Computed values

XeF2 adsorbate on a bare α-Al2O3(0001) slab, associative (non-dissociative) adsorption at 0.73 nm⁻²; r2SCAN+rVV10 (remark: at best metastable, as a reacted form is lower in r2SCAN+rVV10); shortest interfacial F-Al bond, adsorbate F to substrate Al 1.79 Å; largest change in Xe–F bond distance upon adsorption 0.251 Å
RuH(PF3)4(ads) on RuAl(100) with Al termination; rev-vdW-DF2 (remark: some starts fell apart, so it may be short-lived); nearest-neighbour F_ads–Al_surf distance 2.12 Å; nearest-neighbour H_ads–Al_surf distance 1.97 Å; longest ruthenium-phosphorus bond length in the adsorbate 2.23 Å; longest fluorine-phosphorus bond length in the adsorbate 1.70 Å; Ru–H bond length in the adsorbate 1.71 Å
adsorbed F2 on clean NiAl(110), coverage 1.08 per nm², reacted: split into 2 × F (on Al), 1 F-F bond opened; RPBE; shortest interfacial F-Al bond, adsorbate F to substrate Al 1.91 Å
CH3F(ads) on Al3Ti(110) with Al termination; rev-vdW-DF2; nearest-neighbour F_ads–Al_surf distance 2.33 Å; longest carbon-hydrogen bond length in the adsorbate 1.10 Å; C–F bond length in the adsorbate 1.43 Å